Simulation summary

Calculations on VW2N3 (R32) (R32 order with 58% unlike pairs) with PET-OMAD-S (machine-learned potential) yield a G_Hill of 159.2 GPa, a Hill Young's modulus E_H of 414.8 GPa, an elastic constant C11 of 545.1 GPa, an elastic constant C12 of 213.5 GPa, an elastic constant C13 of 253.9 GPa and an elastic constant C33 of 633.5 GPa.

With PBEsol, we obtain for BaSrF4 (R-3m, #166) a G_Hill of 28.74 GPa, a Hill Young's modulus E_H of 75.52 GPa, an elastic constant C11 of 103.2 GPa, an elastic constant C12 of 49.11 GPa and an elastic constant C13 of 48.94 GPa.